Calculated properties

The 96 O atoms in InGaZnO4 (amorphous, quench rate = 3 K/ps) (defect-free quenched configuration #2) was studied in r²SCAN (remark: not checked against measurements; a learned potential made the glass), where its mean initial-state O 1s BE shift from the all-site mean for the 14 sites with 1 In, 1 Ga and 1 Zn nearest neighbours equals -0.19 eV and its mean initial-state O 1s BE shift from the all-site mean for the 10 sites with 1 In, 1 Ga and 2 Zn nearest neighbours equals 0.33 eV.

Within r²SCAN, the 96 O atoms in amorphous In-Ga-Zn oxide (In:Ga:Zn = 3:1:2) (defect-free, quenched sample 6) (remark: not checked against measurements; a learned potential made the glass) is found to have an initial-state O 1s core-electron binding energy (CEBE) relative to the mean of all O atoms, averaged across the 15 with bonds to 3 In and 1 Zn of -0.04 eV, a mean initial-state O 1s BE shift of the 6 atoms with 4 In nearest neighbors (vs. the overall O mean) of -0.04 eV, an initial-state O 1s core-electron binding energy (CEBE) relative to the mean of all O atoms, averaged across the 3 with bonds to 1 In and 2 Ga of 0.20 eV, a mean initial-state O 1s BE shift from the all-site mean for the 7 sites with 1 In, 1 Ga and 1 Zn nearest neighbours of 0.03 eV, a mean initial-state O 1s BE shift from the all-site mean for the 10 sites with 1 In, 1 Ga and 2 Zn nearest neighbours of 0.33 eV and an initial-state O 1s core-electron binding energy (CEBE) relative to the mean of all O atoms, averaged across the 4 with bonds to 1 In and 3 Zn of -0.31 eV.

Within r²SCAN, the 12 O atoms (those within 4 Å of the defect) at an O vacancy (charge 0; the missing O was bonded to 2 In and 1 Ga; nearest metals Ga at 1.6 Å, In at 1.7 Å, In at 2.2 Å, Zn at 3.8 Å and In at 3.9 Å) in amorphous indium gallium zinc oxide with an atomic ratio of In:Ga:Zn = 2:1:1 (remark: not checked against measurements; a learned potential made the glass) is found to have an average O 1s XPS binding-energy shift (initial-state approximation, referenced to the same atoms without the defect) of 0.05 eV.

The model's 59 O atoms bonded to two Si in the amorphous SiO2 in a stack of model 4 of SiO2 on polar 4H-SiC surfaces was studied in PBEsol on HSE06 geometries (remark: atoms' shifts narrowly missed their lab check; one small model of the interface), where its ⟨ΔEB⟩ of O 1s (initial state, zero at the mean line inside the amorphous SiO2) equals 0.02 eV, its lowest initial-state contribution to the oxygen 1s chemical shift from the mean peak position inside the amorphous SiO2 equals -0.49 eV and its highest initial-state O 1s CLS from the average line in the interior of the amorphous SiO2 equals 0.48 eV.

Within r²SCAN, the 12 O atoms (those within 4 Å of the defect) at an O vacancy (charge 0; the missing O was bonded to 4 Zn; nearest metals Zn at 1.5 Å, Zn at 1.9 Å, Zn at 2.2 Å, Zn at 2.3 Å and Zn at 3.3 Å) in amorphous In-Zn oxide (In:Zn = 1:3) (remark: not checked against measurements; a learned potential made the glass; includes a lasting rearrangement of the glass) is found to have an average O 1s XPS binding-energy shift (initial-state approximation, referenced to the same atoms without the defect) of 0.01 eV.

Within PBEsol on HSE06 geometries, the model's 69 O atoms bonded to three Al in the amorphous Al2O3 in a stack of Al2O3 on As-terminated In0.5Ga0.5As(001) (remark: atoms' shifts narrowly missed their lab check; one small model of the interface; the alloy is an ordered stand-in) is found to have a ⟨ΔEB⟩ of O 1s (initial state, zero at the mean line inside the amorphous Al2O3) of -0.02 eV, a lowest initial-state contribution to the oxygen 1s chemical shift from the mean peak position inside the amorphous Al2O3 of -1.07 eV and a highest initial-state O 1s CLS from the average line in the interior of the amorphous Al2O3 of 0.76 eV.

The model's 2 O atoms bonded to two Hf and one Si in the amorphous SiO2 on the channel's upper face in a stack of HfO2 on Si(110) with an interfacial SiO2 layer was studied in PBEsol on HSE06 geometries (remark: atoms' shifts narrowly missed their lab check; one small model of the interface), where its average initial-state O 1s core-level shift relative to the mean binding energy inside the amorphous SiO2 on the top surface of the channel equals -0.11 eV, its min. initial-state O 1s CLS w.r.t. the average BE within a-SiO2 on the upper channel face equals -0.32 eV and its maximum initial-state O 1s core-level shift relative to the mean line inside the amorphous SiO2 on the upper face of the channel equals 0.10 eV.

The model's 48 O atoms bonded to three Hf in the amorphous HfO2 in a stack of amorphous HfO2 between W(110) electrodes was studied in PBEsol on r2SCAN geometries (remark: atoms' shifts narrowly missed their lab check; one small model of the interface; the stack has a lower, rebuilt form; the shift's zero is unsure by a few tenths of an eV), where its average initial-state O 1s core-level shift relative to the mean line in amorphous HfO2 3 to 5.5 Å from the metal equals 0.01 eV, its lower end of the range of initial-state O 1s XPS shifts relative to the mean line 3 to 5.5 Å away from the metal in amorphous HfO2 equals -0.41 eV and its maximum initial-state contribution to the O 1s binding-energy shift, measured from the mean line 3 to 5.5 Å into the amorphous HfO2 from the metal equals 0.43 eV.

The model's 16 O atoms bonded to two La and one Si in the amorphous SiO2 in a stack of amorphous La2O3 on amorphous SiO2 was studied in PBEsol on HSE06 geometries (remark: atoms' shifts narrowly missed their lab check; one small model of the interface; includes this model's interface dipole), where its ⟨ΔEB⟩ of O 1s (initial state, zero at the mean line inside the amorphous La2O3) equals 0.49 eV, its lowest initial-state contribution to the oxygen 1s chemical shift from the mean peak position inside the amorphous La2O3 equals -0.11 eV and its highest initial-state O 1s CLS from the average line in the interior of the amorphous La2O3 equals 0.97 eV.

The 13 O atoms (those within 4 Å of the defect) at an O vacancy (charge 0; the missing O was bonded to 1 In and 2 Ga; nearest metals Ga at 1.6 Å, Ga at 1.7 Å, In at 2.0 Å, Ga at 3.0 Å and Ga at 3.3 Å) in amorphous indium gallium zinc oxide with an atomic ratio of In:Ga:Zn = 1:4:1 was studied in r²SCAN (remark: not checked against measurements; a learned potential made the glass), where its average O 1s XPS binding-energy shift (initial-state approximation, referenced to the same atoms without the defect) equals -0.01 eV.

The 11 non-hydroxyl O atoms (those within 4 Å of the defect) at interstitial H (charge +1; as a hydroxyl; nearest metals In at 2.5 Å, In at 2.6 Å, In at 2.7 Å, In at 2.9 Å and In at 3.0 Å) in amorphous In-Zn oxide (In:Zn = 5:1) was studied in r²SCAN (remark: not checked against measurements; a learned potential made the glass; without the cell's charged background, about 0.2 eV higher per unit of positive charge), where its average O 1s XPS binding-energy shift (initial-state approximation, referenced to the same atoms without the defect) equals 0.00 eV.

Within r²SCAN, the 13 non-hydroxyl O atoms (those within 4 Å of the defect) at interstitial H (charge +1; as a hydroxyl; nearest metals In at 2.7 Å, Ga at 2.9 Å, In at 2.9 Å, Ga at 3.2 Å and Ga at 3.3 Å) in amorphous In-Ga-Zn oxide (In:Ga:Zn = 1:2:1) (remark: not checked against measurements; a learned potential made the glass; includes a lasting rearrangement of the glass; without the cell's charged background, about 0.2 eV higher per unit of positive charge) is found to have an average O 1s XPS binding-energy shift (initial-state approximation, referenced to the same atoms without the defect) of -0.02 eV.

The 12 O atoms (those within 4 Å of the defect) at an O vacancy (charge 0; the missing O was bonded to 4 Zn; nearest metals Zn at 1.7 Å, Zn at 1.9 Å, Zn at 1.9 Å, Zn at 3.0 Å and In at 3.4 Å) in amorphous In-Ga-Zn oxide (In:Ga:Zn = 1:1:4) was studied in r²SCAN (remark: not checked against measurements; a learned potential made the glass), where its average O 1s XPS binding-energy shift (initial-state approximation, referenced to the same atoms without the defect) equals -0.06 eV.

Within r²SCAN, the 13 non-hydroxyl O atoms (those within 4 Å of the defect) at interstitial H (charge +1; as a hydroxyl; nearest metals Ga at 2.4 Å, Ga at 2.5 Å, Ga at 2.5 Å, Ga at 2.7 Å and In at 3.2 Å) in amorphous indium gallium zinc oxide with an atomic ratio of In:Ga:Zn = 1:3:2 (remark: not checked against measurements; a learned potential made the glass; without the cell's charged background, about 0.2 eV higher per unit of positive charge) is found to have an average O 1s XPS binding-energy shift (initial-state approximation, referenced to the same atoms without the defect) of 0.22 eV.

The model's 2 O atoms bonded to two Al, one In and one Zn in the amorphous Al2O3 in a stack of a-Al2O3/a-In3GaZn2O8 stack was studied in PBEsol on HSE06 geometries (remark: atoms' shifts narrowly missed their lab check; one small model of the interface; includes this model's interface dipole), where its ⟨ΔEB⟩ of O 1s (initial state, zero at the mean line inside the amorphous In3GaZn2O8) equals 0.26 eV, its lowest initial-state contribution to the oxygen 1s chemical shift from the mean peak position inside the amorphous In3GaZn2O8 equals 0.16 eV and its highest initial-state O 1s CLS from the average line in the interior of the amorphous In3GaZn2O8 equals 0.36 eV.

The 10 O atoms (those within 4 Å of the defect) at an O vacancy holding one H (charge -1; as H on metal; the missing O was bonded to 3 In and 1 Ga; nearest metals In at 2.2 Å, In at 2.2 Å, Ga at 2.6 Å, In at 2.9 Å and In at 3.0 Å) in amorphous indium gallium zinc oxide with an atomic ratio of In:Ga:Zn = 4:1:1 was studied in r²SCAN (remark: not checked against measurements; a learned potential made the glass; metals trap two of the electrons, and in HSE06 such forms are almost never as stable as charge +1; includes a lasting rearrangement of the glass; without the cell's charged background, about 0.2 eV higher per unit of positive charge), where its average O 1s XPS binding-energy shift (initial-state approximation, referenced to the same atoms without the defect) equals 0.04 eV.